Simulation summary

[MACE-MPA-0+D3(BJ) (machine-learned potential)] tetragonal NaAgAl2Se4 in I-4, #82: incompressibility = 44 GPa
[PET-MAD-S 1.6 (machine-learned potential)] monoclinic Ba2N2F in C2/c, #15: incompressibility = 28 GPa
[hybrid DFT (HSE06)] hexagonal Na3LiB4C4 in P-6m2, #187: incompressibility = 148 GPa
[DFT (r2SCAN)] triclinic IrIn6Se2S in P1, #1: incompressibility = 30 GPa
[DFT (r2SCAN)] tetragonal PdPt2Si2 in P4/mbm, #127: incompressibility = 209 GPa
[DFT-PBEsol] tetragonal Hg2GePbP4 in I-4, #82: incompressibility = 66 GPa
[MACE-MPA-0 (machine-learned potential)] monoclinic BaSr3Ag4As2Sb2 in Cm, #8: incompressibility = 42 GPa
[DFT-PBEsol] tetragonal La3Zn2 in I4/mmm, #139: incompressibility = 37 GPa
[rVV10] Li2ThBr6 in P-31m: incompressibility = 17 GPa
[DFT-PBEsol] B2 PtAl in Pm-3m, #221: incompressibility = 203 GPa
[DFT-PBEsol] monoclinic ZnIn2SeS3 in Cm, #8: incompressibility = 42 GPa
[SevenNet-l3i5+D3(BJ) (machine-learned potential)] Ca12Sn2SiGeO4 in Pmm2: incompressibility = 72 GPa
[SevenNet-0 (machine-learned potential)] Ti5Ni3 in P4/mmm: incompressibility = 146 GPa
[MACE-MPA-0 (machine-learned potential)] AuInBi in P3m1: incompressibility = 53 GPa
[PET-MAD-S 1.6 (machine-learned potential)] BaPtZn in P63/mmc: incompressibility = 56 GPa
[MACE-MPA-0 (machine-learned potential)] CoCu3In6 in P3m1: incompressibility = 74 GPa
[rVV10] monoclinic TaSnS4 in P21/m, #11: incompressibility = 40 GPa
[PET-OMat-S (machine-learned potential)] orthorhombic Hf3Co4Ge2Si2 in Immm, #71: incompressibility = 173 GPa
[SevenNet-l3i5+D3(BJ) (machine-learned potential)] SrPb2F6 in Immm: incompressibility = 64 GPa
[EAM (force field)] hexagonal Cu11Al in P-62m, #189: incompressibility = 137 GPa
[DFT-PBEsol] tetragonal WPd3Cu2 in P4/mmm, #123: incompressibility = 211 GPa
[PET-MAD-S 1.6+D3(BJ) (machine-learned potential)] ScInAl6N8 in C2/m: incompressibility = 248 GPa
[PET-MAD-S 1.6 (machine-learned potential)] Au7Ag3 in C2/m: incompressibility = 113 GPa
[DFT-PBEsol] orthorhombic Pd2Ni3PtSi4 in Amm2, #38: incompressibility = 206 GPa
[MACE-MPA-0 (machine-learned potential)] Nb2Mo3 in R-3m: incompressibility = 271 GPa
[PET-MAD-S 1.6 (machine-learned potential)] orthorhombic TaNb2 in Cmmm, #65: incompressibility = 116 GPa
[PET-OMat-S (machine-learned potential)] monoclinic Ta2Mo2WCrN6 in Cm, #8: incompressibility = 335 GPa
[MACE-MPA-0 (machine-learned potential)] orthorhombic Nb3V3Fe2 in Fmmm, #69: incompressibility = 227 GPa
[rVV10] rhombohedral PbBi2S4 in R-3m, #166: incompressibility = 41 GPa [expt.: PbBi2S4 (galenobismutite, Pnma): bulk modulus = 43.9 GPa (single crystal, single-crystal X-ray diffraction)]
[PET-MAD-S 1.6 (machine-learned potential)] Sr3CaAg8Al8 in I4mm: incompressibility = 60 GPa
[DFT (r2SCAN)] cubic ScZr3O in Pm-3m, #221: incompressibility = 120 GPa
[PET-OMat-S (machine-learned potential)] triclinic MoAsP in P1, #1: incompressibility = 153 GPa